According to LAK on r2SCAN geometries, a Ga atom (bonded to 4 O; 3.61 Å from the defect) at an O vacancy holding one H (charge +1; as H on metal; the missing O was bonded to 3 Ga; nearest metals Ga at 1.8 Å, Ga at 1.9 Å, Ga at 2.4 Å, Ga at 3.3 Å and Ga at 3.6 Å) in Ga2O3 in the amorphous phase (remark: such values missed their lab check; a learned potential made the glass) has a nuclear quadrupole coupling constant C_Q of ⁷¹Ga of -21.7 MHz.
According to RPBE//rev-vdW-DF2, the reaction SiCl* + H* → HCl* + Si* on Si-terminated C49-TiSi2(021) (axes a < c < b) (remark: not checked against measurements) has a Δ_rE for separately adsorbed species of 1.36 eV.